Computed values

We ran r²SCAN on rhombohedral MgRbK3As2 (space group R3m, rhombohedral) and found that its m_h* (harmonic average over directions) is 2.030 m_e.
When hexagonal NiTiSi (space group P63mc, hexagonal) is calculated with HSE, the compression modulus is 178 GPa.